First-principles data

- Na₃Ce₃TiS₈ (sodium cerium titanium sulfide) [R3̄m]: DFT-r2SCAN ΔEf -1.94 eV/atom
- CrTcF₆ (chromium technetium fluoride) [C2/m]: r2SCAN+U ΔEf -2.59 eV/atom
- intermetallic Sc₂Ni₃ [Cmce]: DFT-r2SCAN ΔEf -0.43 eV/atom
- Tl₃CeMn₂Se₆ (thallium cerium manganese selenide) [C2/m]: r2SCAN+rVV10 ΔEf -0.94 eV/atom
- Rb₂CdP₂O₆ [R3̄m]: DFT-r2SCAN ΔEf -2.19 eV/atom
- hexagonal Nd(OH)₃: DFT-r2SCAN ΔEf -2.07 eV/atom [observed: formation enthalpy -1413 kJ/mol (hexagonal, 298 K)]
- intermetallic TiNb₃V₈ [P3m1]: DFT-r2SCAN ΔEf -0.03 eV/atom
- BaIr2In3 [Cmcm]: DFT-r2SCAN ΔEf -0.41 eV/atom
- CrMn2Fe [P4/mmm]: DFT-r2SCAN ΔEf 0.05 eV/atom
- Y₅IrGe₂ (yttrium iridium germanide) [Pnma]: DFT-r2SCAN ΔEf -0.89 eV/atom
- Mg₂TiIr₅B₂ (magnesium titanium iridium boride) [P4/mbm]: DFT-r2SCAN ΔEf -0.66 eV/atom
- half-Heusler TiIrSb [F4̄3m]: DFT-r2SCAN ΔEf -0.94 eV/atom
- intermetallic WRh₂Pt [Ama2]: DFT-r2SCAN ΔEf -0.27 eV/atom
- RbCuAlF₆ (rubidium copper aluminum fluoride) [Pnma]: r2SCAN+U ΔEf -3.09 eV/atom
- intermetallic Pd₃Pt₂Au₄ [C2/m]: DFT-r2SCAN ΔEf -0.03 eV/atom
- BaRh₂(SeO₃)₄ [P2/c]: DFT-r2SCAN ΔEf -1.18 eV/atom